formula  case  functional  remark  local s spin magnetization inside the PAW sphere [electrons]  α minus β p-electron population in the atom's PAW sphere [electrons]  nd↑ − nd↓ in the atom's PAW sphere [electrons]
amorphous InGaZnO4 of low density (5.24 g/cm³)  In atom (neighbours O at 2.14, 2.15, 2.21, 2.21, 2.30 and 2.40 Å; nearest metal Ga at 3.14 Å; 4.56 Å from the defect) at an O vacancy holding one H (charge 0; as H on metal; the missing O was bonded to 2 Ga and 1 Zn; nearest metals Zn at 1.8 Å, Ga at 2.0 Å, Ga at 2.8 Å, Ga at 3.7 Å and Ga at 4.0 Å)  LAK on r2SCAN geometries  a learned potential made the glass; this form is never the stable one in HSE06  0.003  0.002  0.001